Simulation summary

1. Fr2PdBr6 (space group Fm-3m), (111) surface, 12.4 Å film: DFT-HSE06 calculated smallest direct gap 2.067 eV
2. CsRbCaCl4 (space group I4mm, #107), (100) face, t_film = 5.3 Å: DFT-HSE06 calculated smallest direct gap 6.101 eV